First-principles data

According to ωB97M-V//ωB97X-D3(BJ), the gas-phase dissociation PCl2(OEt)⁺ → PCl2 + OEt⁺ (rearranged) (remark: not checked against measurements) has a dissociation energy at 0 K of 0.79 eV.
At the ωB97M-V//ωB97X-D3(BJ) level, the loss of neutral SH from gas-phase Bi(SH)⁻ to give Bi⁻ (remark: not checked against measurements) shows a dissociation energy at 0 K of 2.63 eV.